Simulation summary

Within r²SCAN+U+rVV10, Co12[BO(OH)2](OH)23 (P1) is found to have a shear elastic modulus of 14 GPa and a Young's modulus of 36 GPa.

Ti7Cl16 (P2_1/c) was studied in r²SCAN+U, where its total magnetic moment per atom equals 0.00 μB/atom.

AlSiCN (Pca21) was studied in r²SCAN, where its density ρ equals 3.24 g cm⁻³, its formation energy with respect to competing phases equals 25 meV per atom and its atomisation energy per atom equals 6.11 eV atom⁻¹.

Within r²SCAN, ZnGa5HfN7(071) (C222) is found to have a surface formation energy of 1.95 J/m².